DFT results

compound	symmetry	case	functional	remark	work function [eV]
Ca4In2O	I41/amd	(001) surface, 13.7 Å film	GGA-PBEsol	-	3.22
Au5Cu2	C2/c, no. 15	(001) face, 7.3 Å thin film	r2SCAN+SOC	doubtful: the cells may differ in a second way, such as a distortion that only some of them made, so their differences needn't come from the stated change	4.95